First-principles data

## MgZnTeSe (101̄4) (space group R3m), Zn-terminated, with TeSe beneath, from the bulk band edges
r2SCAN+rVV10 results
electron affinity χ: 3.18 eV

## BaSrTa₂O₇ (space group Immm)
r2SCAN results
nearest-neighbour bond length d(Ta–O): 1.86 Å
nearest-neighbour bond length d(Sr–O): 2.57 Å
nearest-neighbour bond length d(Ba–O): 2.71 Å

## ordered Sn₀.₂₅Ge₀.₅Si₀.₂₅ (001) (space group I4̄2d), terminated by a half layer of Ge, with SnSi beneath
r2SCAN results
surface energy per unit area: 1.07 J m-2

## BaHfBr₆ (space group C2/m)
r2SCAN+rVV10 results
exfoliation energy without layer relaxation: 15.0 meV Å⁻²
basal spacing of the crystal: 5.44 Å
min. interlayer contact length: 3.54 Å